cubic InP [F-43m, no. 216], 90° partial dislocation of Shockley type, Burgers vector 1/6⟨112⟩, line along ⟨110⟩, glide plane (111), core structure: glide set, with the single-period reconstruction, dipole array with cores 20 Å apart; HSE06 on r2SCAN geometries (remark: the same calculation in r2SCAN missed its lab check); mean dislocation core energy difference from the lowest r2SCAN structure, averaged over In and P cores: 0.033 eV/Å
hexagonal CSi [P63mc, no. 186], (0001) Shockley partial with b = 1/3⟨1-100⟩ and 90° character, 4H polytype, Burgers vector 1/3⟨1-100⟩, line along ⟨11-20⟩, glide plane (0001), core structure: glide set, with the single-period reconstruction, dipole array with cores 19 Å apart; dielectric-dependent r2SCAN hybrid on r2SCAN geometries (remark: the same calculation in r2SCAN missed its lab check); mean dislocation core energy difference from the lowest r2SCAN structure, averaged over C and Si cores: 0.077 eV/Å